DFT results

With r2SCAN+D3(BJ), we obtain for monoclinic AlGa3C2O2 in Pm (remark: doubtful: it includes the strain energy of another functional's geometry) an energy relative to the composition-weighted average of Ga2CO and Al2CO in their R3m forms of -34.14 meV atom⁻¹.